Computed values

NbTiC2 (space group R-3m, No. 166) | GGA-PBEsol | density of states within about 0.2 eV of the Fermi level: 0.316 states/eV per atom | mean Fermi velocity: 6.151 10⁵ m/s
InSbSe3 (space group R3m, No. 160), 2D form, number of layers: 1 | r2SCAN+D4 | cleavage energy: 0.25 J/m²
ordered Mg0.25Cd0.25Zn0.5S (space group P3m1, No. 156) | GGA-PBEsol | lowest optical phonon at the zone centre (negative if imaginary): 37.95 cm⁻¹
MnP-type nickel monosilicide (space group Pnma, No. 62), (1 0 0) surface, 7.6 Å slab | GGA-PBE | work function: 4.73 eV [expt.: NiSi (Pnma): work function 4.84 eV (approximate value)]
ordered Mg0.8Zn0.2O (space group C2/m, No. 12), (1 0 0) surface, 17.2 Å slab | revPBE+U (remark: doubtful: it includes the strain energy of another functional's geometry) | surface energy: 2.91 J/m²
CuAuInSb (space group P3m1, No. 156), (11-20) surface, 4.3 Å slab | GGA-PBEsol | work function: 4.33 eV
ordered Sc0.75Al0.25N (space group C2/m, No. 12), (0 1 0) surface, 6.2 Å slab | PET-OMAD-S (machine-learned potential) (remark: doubtful: the cells may differ in a second way, such as a distortion that only some of them made, so their differences needn't come from the stated change) | surface energy: 2.60 J/m²
Na2PS3 (space group C2/m), neutral P interstitial, 36-atom cell | PBE0 (remark: doubtful) | calculated widest gap near the Fermi level: 2.138 eV
Sn2GeSi, (010) film, about 8 Å thick (on the ordered crystal's own axes), with As for the outermost Ge | GGA-PBEsol | mean distance to the nearest neighbour: 2.590 Å | height between the outermost atoms: 5.996 Å | distance from a replaced site to the nearest atom of the rest of the film: 2.396 Å
BiSb3Se2Te4, neutral Sb on the Se site (next to 1 Bi and 5 Sb) in a sheet, simulation box of 20 atoms | r²SCAN | work function: 4.99 eV
Pt2Mo-type Ni2V, (1 0 0) surface, 5.1 Å slab | LDA (remark: doubtful: it includes the strain energy of another functional's geometry) | surface energy: 3.22 J/m²
GeSi2N4 (space group Cc), neutral Si-on-Ge antisite, 28-atom cell, from the pure elements | PBE+D3(BJ) (remark: doubtful: it includes the strain energy of another functional's geometry) | formation energy: -2.37 eV